First-principles data

## trigonal BaCdCu2P2 (P-3m1)
LDA results
ΔH_f: -0.44 eV atom⁻¹